Simulation summary

amorphous SiO2 with 4.1 OH per nm², band of the Si-O stretch of OH bonded to Si (mixed with the motion of the slab's own bonds; the lower in wavenumber of 2 such; one mode per cell) at the reacting site after the step O-H* + O-HfI3* → (O)2HfI2* + HI (earlier: HfI4 binds at O-H and loses I as HI), 1.5 nm² cell | rev-vdW-DF2 (remark: not checked against measurements; one small patch, and a learned potential made the glass; the product may have lower forms) | absolute IR intensity A per cell (E-field perpendicular to the surface): 0.1 km/mol